Computed values

crystal, symmetry, system, theory, remark, result, experiment
Ge3Si, P3m1, "(11-20) surface, 6.0 Å film, hydrogen-capped", revPBE, -, calculated band gap 2.09 eV, -
CuSe, P4/nmm, "sheet, 1 layer", PBE+D3(BJ), -, cleavage energy 0.74 J/m2, -
Ga₃PO₇, R3m, "V(O)⁰ (1-fold site), pure-element reservoirs, 33-atom supercell", SevenNet-l3i5 (machine-learned potential), -, defect formation energy 4.79 eV, -
Ga₂AlP₃, Cm, "Te(P) (next to 1 Al and 3 Ga), substitution level 1/15", DFT-r2SCAN, doubtful, substitution energy 1.71 eV, -
AlNbO₄, Cmmm, "(010) surface, thickness t = 9.7 Å", DFT (LDA), -, mean distance to the nearest neighbour 1.882 Å; distance between the film's outermost nuclei 8.948 Å, -
InGa5N6, Cm, -, DFT-PBE, -, lattice constant a 12.10 Å; lattice constant b 3.273 Å; lattice constant c 7.812 Å, -
rock-salt YAs, -, -, DFT-PBEsol, -, density of states within about 0.4 eV of the Fermi level 0.120 states/eV per atom, -
zinc-blende Si₀.₅Sn₀.₅, -, -, rev-vdW-DF2, -, volume 28.1 Å³/atom, -
TaMnSi₄, C2/m, -, DFT-PBE, -, volume 13.3 Å³/atom, -
NbMoCo₄, F-43m, -, MACE-MPA-0 (machine-learned potential), -, shear modulus (Hill average) 68.35 GPa; Young's modulus (Hill average) 185.1 GPa; elastic constant C11 300.9 GPa; elastic constant C12 167.3 GPa; elastic constant C44 69.39 GPa; Poisson's ratio (Hill average) 0.354, -
MgCdZn₂O₄, Amm2, -, SevenNet-l3i5 (machine-learned potential), -, volume 14.1 Å³/atom, -
LuF₃, P-3m1, "(11-20) surface, thickness t = 7.7 Å", DFT-PBE, -, mean distance to the nearest neighbour 2.160 Å; distance between the film's outermost nuclei 6.152 Å; shortest distance between two atoms 2.128 Å, -
KO₃Br, R3m, "(11-20) surface, thickness t = 5.9 Å", DFT-PBEsol, -, ionization energy 6.65 eV, -
anatase-type ZrO2, I41/amd, "(110) surface, 7.1 Å film", revPBE, -, electron affinity 2.69 eV, ZrO2 (phase not stated): electron affinity 2.07 eV
PbCdI4, R-3m, "In substituting for Pb, 1 in 4", PBE+D3(BJ), -, lattice constant a 4.351 Å; lattice constant c 41.78 Å; mean distance from the doped site to its 6 nearest neighbours 3.144 Å; change in volume per atom -0.960 %, -
W2Mo2SSe7, P3m1, "neutral Se-on-W antisite (next to 6 Se), 36-atom cell, from the pure elements", r2SCAN+D3(BJ), -, defect formation energy 5.12 eV, -